DFT results

1. Ba₃Ag₃Au (No. 12): r²SCAN total DOS at the Fermi energy calculated with SOC 0.65 per eV per atom
2. Mn₂Au₃Zn (No. 65): r²SCAN total DOS at the Fermi energy calculated with SOC 0.34 per eV per atom
3. ordered Hf₂.₅Ti₀.₅Zn₂ (No. 123): r²SCAN total DOS at the Fermi energy calculated with SOC 0.57 per eV per atom, E_coh (SOC) 4.25 eV atom⁻¹
4. SrScPt2 (R-3m): r²SCAN total DOS at the Fermi energy calculated with SOC 0.53 per eV per atom
5. CrPtGa (No. 8): r²SCAN total DOS at the Fermi energy calculated with SOC 0.32 per eV per atom
6. CaBi (P4/mmm): r2SCAN+rVV10 total DOS at the Fermi energy calculated with SOC 0.32 per eV per atom
7. Ni₃Bi₄ (No. 12): r²SCAN total DOS at the Fermi energy calculated with SOC 0.60 per eV per atom
8. WNi₆Zn (No. 123): r²SCAN total DOS at the Fermi energy calculated with SOC 0.15 per eV per atom, E_coh (SOC) 4.68 eV atom⁻¹
9. W2Mo13 (P-1): r²SCAN total DOS at the Fermi energy calculated with SOC 0.52 per eV per atom
10. HfPd₅In₄ (No. 123): r²SCAN total DOS at the Fermi energy calculated with SOC 0.36 per eV per atom
11. PrZnSn (No. 194): r²SCAN total DOS at the Fermi energy calculated with SOC 0.19 per eV per atom
12. AuAsO₃ (No. 12): r²SCAN total DOS at the Fermi energy calculated with SOC 0.03 per eV per atom